First-principles data

Formula & Case & Method & Remark & Thermochemical threshold energy at 0 K [eV] \\
\hline
gas-phase ion-pair dissociation e⁻ + CHFClI → CHClI⁺ + F⁻ + e⁻ & - & r2SCAN-D4//ωB97X-D3(BJ) & not checked against measurements & 9.16 \\
CH$_{2}$ICF$_{2}$ + F⁺ + 2e⁻ channel in the electron ionization of gas-phase CF$_{3}$CH$_{2}$I & parent molecule: 1,1,1-trifluoro-2-iodoethane & B2GP-PLYP-D3(BJ)//ωB97X-D3(BJ) & this method's mean absolute error is over its lab check's limit & 22.45 \\